First-principles data

compound	space group	system	functional	remark	result
AlGa2As3(010) surface	Cmc21	t_film = 10.4 Å	LDA	-	ionization energy 5.23 eV
Ni2CoSi6	P-3m1	neutral point defect Vac_Ni, supercell size: 36 atoms, reference: pure elements	LDA	doubtful: it includes the strain energy of another functional's geometry	formation energy 2.97 eV